Formula  Space group  System  Method  Result
wurtzite cadmium selenide  No. 186  calcium substitutional on cadmium  r2SCAN+rVV10  calcium Bader net charge at a total defect charge of 0 1.49 e
CaF2(111) facet  -  top Ca atom (originally bonded to 7 F) carrying 1 PMe3, surface unit cell of 1.52 nm²  r2SCAN+rVV10  Bader charge q of the calcium atom 1.68 e; total Bader charge of the ligands 0.06 e; outward relaxation of the Ca atom 0.08 Å; length of the shortest bond between Ca and a surface atom 2.36 Å; number of unbroken bonds between the Ca atom and the surface 7